At the HSE06 level, the F–H complex (F_i–H_i) in monoclinic hafnium(IV) oxide (space group P21/c, #14) (charge -1, spin 1/2, about C1 symmetry, nucleus: Hf with 7 O at 2.04 to 2.25 Å, 5.67 Å from the atom with the most spin) (remark: hardly checked against measurements for such a metal; this charge is never the stable one; the orbital term is left out, and may be large; the isotropic part lacks core polarization) shows an isotropic hyperfine coupling constant of ¹⁷⁷Hf of 15.3 MHz and a dipolar ¹⁷⁷Hf hyperfine coupling constant T (A∥ = a_iso + 2T) of -0.34 MHz.